Simulation summary

compound & symmetry & case & theory & remark & result & observed \\
\hline
cubic K₂SnCl₆ & Fm-3m, #225 & - & PBE0 & - & calculated minimum direct band gap 4.509 eV & - \\
strontium aluminum oxide Sr₃Al₂O₆ & R-3c, #167 & - & DD-r²SCANH & - & calculated minimum direct band gap 5.586 eV & Sr3Al2O6 (Pa-3): band gap = 6.3 eV \\
β-Y2Si2O7 & C2/m & - & HSE06 & - & calculated minimum direct band gap 6.610 eV & - \\
AgCuHgSiSe4 & I-4 & - & r²SCAN+rVV10 & - & calculated minimum direct band gap 0.168 eV & - \\
WMoAs2Br2 & P3m1 & -2% biaxial strain in the (0001) plane & HSE06+D3(BJ) & - & calculated minimum direct band gap 1.560 eV & - \\
ZnMgAsO4F & C2/c & - & r2SCAN & - & calculated minimum direct band gap 3.573 eV & - \\
Pb₃ZrTiSnO₉ & Cm, #8 & -1.5% (010) biaxial strain, out-of-plane dimension fixed & AM05 & - & calculated minimum direct band gap 2.855 eV & - \\
ordered In₀.₇₅Ga₀.₂₅TaO₄ & C2, #5 & same cell size and shape as In₃GaV₄O₁₆ & HSEsol & - & calculated minimum direct band gap 5.768 eV & - \\
cadmium tantalum niobium oxide Cd₄TaNbO₉ & P3c1, #158 & - & r2SCAN & - & calculated minimum direct band gap 2.847 eV & - \\
RbAlP & C2/m & - & HSE06 & - & calculated minimum direct band gap 1.668 eV; harmonic mean of the directional hole effective masses 0.475 m₀ & - \\
SiC & P-3m1, #164 & - & GW (G0W0@r²SCAN) & doubtful & calculated minimum direct band gap 3.846 eV & SiC (3C, F-43m): smallest direct gap = 5.8 eV (X5v-X1c critical point transition, assigned with band calculation, reflectivity) \\
Cd₃Zn₃S₂Se₄ & Pm, #6 & - & GLLB-SC & - & calculated minimum direct band gap 1.639 eV & - \\
ordered LiAl₀.₂₅Ga₀.₇₅O₂ & P1, #1 & - & HSE06 & - & calculated minimum direct band gap 5.481 eV & - \\
Y3CuSnSe7 & P63 & on the lattice of La3CuSnSe7 & r2SCAN & - & calculated minimum direct band gap 1.622 eV & - \\
Na₂SeO₄ & Cmcm, #63 & +1.5% [010] uniaxial strain, lateral dimensions fixed & r2SCAN & - & calculated minimum direct band gap 4.312 eV & - \\
C₃₂H₃₄N₂O₂S₂ & P-1, #2 & - & HSE06+D3(BJ) & - & calculated minimum direct band gap 1.555 eV & - \\
BaGa₂B₂O₇ & R32, #155 & - & HSE06 & - & calculated minimum direct band gap 5.794 eV & - \\
Ba4O2TeSe & Amm2 & on the lattice of Sr4O2TeSe & HSE06 & - & calculated minimum direct band gap 2.430 eV; median optical transition energy E_med 7.013 eV & - \\
MgSn3PbSe5 & Cm & +1% uniaxial strain along [001] & optPBE-vdW & - & calculated minimum direct band gap 0.766 eV & - \\
Y₄N₂STe₂ & C2/m, #12 & -0.8% uniaxial deformation along [001] & PBEsol & - & calculated minimum direct band gap 0.789 eV & - \\
hafnium titanium selenide Hf₂TiSe₆ & C2/m, #12 & -0.5% uniaxial deformation along [010] & HSE06+D3 & - & calculated minimum direct band gap 0.722 eV; ΔE vs. the undeformed cell 0.257 meV atom⁻¹; uniaxial stress (+ tensile, − compressive) -0.611 GPa & - \\
magnesium silver tin selenide MgAg₂SnSe₄ & I-4, #82 & - & HSE06 & - & calculated minimum direct band gap 1.351 eV; harmonic mean of the directional hole effective masses 0.369 m₀ & - \\
Ag₂CdSiSe₄ & Pmn2₁, #31 & - & evGW0@PBEsol & - & calculated minimum direct band gap 1.236 eV; median optical transition energy E_med 5.605 eV & - \\
C₄H₅N₂O₃P & P2₁/c, #14 & - & M05-2X & - & calculated minimum direct band gap 7.282 eV & - \\